First-principles data

When Ag2HgSiSTe3 (space group Cm) is calculated with PET-OMAD-S (machine-learned potential) (remark: without LO-TO splitting), the highest zone-center phonon is 507 cm-1.
When CdY2Ag (space group P4/mmm) (+2.4% biaxial strain in the (001) plane, other dimensions held) is calculated with DFT-PBEsol (remark: doubtful: differences from other cells or methods may come from unequal k-meshes, smearings or other settings; without LO-TO splitting), the highest zone-center phonon is 138 cm-1.
We ran SevenNet-0 (machine-learned potential) on CaBeSi2N4 (space group I-4) (remark: without LO-TO splitting) and found that its highest zone-center phonon is 847 cm-1.
We ran DFT-HSE06 on LaIr2P2 (space group I4/mmm) (at 6 GPa) (remark: without LO-TO splitting) and found that its highest zone-center phonon is 434 cm-1.
We ran DFT-r2SCAN on Ta3Mn (space group P4/mmm) (remark: without LO-TO splitting) and found that its highest zone-center phonon is 213 cm-1.
We ran r²SCAN+D3(BJ) on BNbO4 (space group F-43m) (+2% biaxial strain in the (001) plane) (remark: without LO-TO splitting) and found that its highest zone-center phonon is 1120 cm-1.
When 2H-YCuO2 (space group P63/mmc) (at 2.5 GPa) is calculated with DFT-PBEsol (remark: without LO-TO splitting), the highest zone-center phonon is 747 cm-1.
When Sr2Ca2Sb2S (space group I4/mmm) is calculated with DFT-r2SCAN (remark: without LO-TO splitting), the highest zone-center phonon is 409 cm-1.